Compound; Case; Functional; Remark; Log10 of the uptake rate on Ru(0001) over that on ZrO2 (150 °C); Log10 of the uptake rate on Ru(0001) over that on ZrO2 (250 °C)
adsorbate-free Ru(0001) paired with hydroxylated monoclinic-phase ZrO2(-111) bearing 4.5 bridging OH per square nanometre; "initial uptake of bis(ethylcyclopentadienyl)ruthenium after the inhibitor butylphosphonic acid (100 Pa; a layer with a one-molecule gap in each cell wherever it stays), p_precursor = 10 Pa"; transition-state theory on rev-vdW-DF2//r2SCAN+rVV10 (no better than guessing on published processes); "this method missed its lab check on sticking probabilities; first steps on ideal surfaces, not a film's selectivity; this approach missed its lab check on selectivity; uptake on Ru(0001) is rough; uptake on ZrO2 is rough"; 7.7; 6.3